Computed values

Formula  Case  Functional  Average distance from each atom to its closest neighbor [Å]  Extent of the slab's atomic coordinates along the surface normal [Å]  Minimum atomic pair distance r_min [Å]
beta-cobalt metal(111)  18.0 Å film  PBEsol  2.421  15.91  2.398